First-principles data

Calculations on a Li interstitial (Liᵢ) in 4H-CSi in P6₃mc (4H polytype, charge +1, no free-carrier scattering, 1e20 defects/cm³, averaged over directions) with HSE06 (partly with r²SCAN force constants) + T-matrix and Boltzmann transport (remark: the same calculation in r2SCAN missed its lab check on dopants that give free carriers; the defect's scattering is probably a little low) yield a κ_lat at 300 K with boundary scattering (L = 20 nm) of 29.3 W m-1 K-1, a κ_lat at 300 K with boundary scattering (L = 100 nm) of 77.9 W m-1 K-1 and a κ_lat at 300 K with boundary scattering (L = 1000 nm) of 191 W m-1 K-1.